Calculated properties

With r²SCAN+rVV10, we obtain for Si2Cl6 adsorbed on α-cristobalite SiO2(101) with 2.4 –OSi(CH3)3 and 2.4 –OH per nm² (associative (non-dissociative) adsorption at 0.61 nm⁻²) (remark: distant slab atoms move, so it may depend on the cell's size; one of several forms of this termination) a closest nonbonded contact between adsorbate Cl and surface H of 2.92 Å, a largest Si-Si bond length change, adsorbed minus free molecule of 0.017 Å and a largest Si-Cl bond length change upon adsorption of 0.004 Å.